Calculated properties

formula	space group	system	theory	remark	result
CaCu2Si2 (001)	I4/mmm, #139	top layer Si, then 2 Cu	DFT (r2SCAN)	-	electron work function 4.70 eV
TaMoS4	Cm, #8	-	r²SCAN+rVV10	-	convex hull distance ΔE_hull 9 meV/atom; E_coh 5.53 eV atom⁻¹; ρ 5.99 g cm⁻³; energy of formation including the spin-orbit interaction -1.089 eV atom⁻¹
Cu2Cd0.083Mg0.917SiSe4	Pmn21, #31	statistically disordered mixed crystal	DFT (r2SCAN)	-	enthalpy of mixing 0.1 meV/atom; symmetric Margules parameter W 0.011 eV per shared site; ρ 4.74 g cm⁻³; relative volume deviation from Vegard's law 0.0 %
Mn23C6 (111)	Fm-3m, #225	top layer 3 Mn, then 3 Mn and 2 C	DFT (r2SCAN)	-	outward relaxation of surface Mn atoms relative to the slab center 0.08 angstrom
chalcopyrite copper aluminium ditelluride	-	vanadium replacing Cu	DD-RSH-CAM	-	(0/+1) defect level below the bottom of the conduction band 0.77 eV
gallium monoarsenide (GaAs)	-	C-C pair (C(As)–C(As))	hybrid DFT (HSE06)	shallow levels aren't counted	q (only stable state) -2 e
m-lanthanum orthoniobate	-	H interstitial (H(i))	r²SCAN with HSE06 band edges	-	(−1/+1) defect level above the top of the valence band 3.94 eV; (−1/+1) defect level below the bottom of the conduction band 1.43 eV
δ′-strontium metasilicate	-	Mn replacing Sr (Mn(Sr)), site 4e at 0.26 0.59 0.34	r²SCAN with HSE06 band edges	further charges may be stable	free-to-bound emission linewidth at 300 K (electron capture in charge state +1) 0.86 eV
calcium ferrite-type strontium indium oxide	-	Mg replacing In (Mg(In)), site 4c at 0.07 0.25 0.39	r²SCAN with HSE06 band edges	-	number of singly occupied orbitals in the +1 charge state 0.00; number of singly occupied orbitals in the 0 charge state 1; number of singly occupied orbitals in the -1 charge state 0.00
orthorhombic Ba2SiO4	Pnma	La on Ba's site, site 4c at 0.01 0.25 0.19	r²SCAN with HSE06 band edges	further charges may be stable	number of singly occupied orbitals in the +1 charge state 0.00; number of singly occupied orbitals in the 0 charge state 1
ZnSe	-	Li migration by the vacancy mechanism, zinc-blende, on Zn's site, paired with a vacancy of Zn, charge -3	hybrid DFT (HSE06)	The guest and the vacancy have formal charges of one sign, so they may repel, and be kept together only by the definition; this method missed its lab check	activation energy for 3D migration 1.19 eV
In3GaSb4	P-43m	(210) surface, ending in half a plane of InGa over Sb, from the bulk band edges	hybrid DFT (HSE06)	-	ionization potential (IP) 4.64 eV